Simulation summary

FrPoF6 (R-3m); r2SCAN; average electron effective mass: 8.00 m_0
Nb6AlSn (#200); r2SCAN; stiffness matrix element C11: 297 GPa; stiffness matrix element C12: 102 GPa; stiffness matrix element C44: 47.0 GPa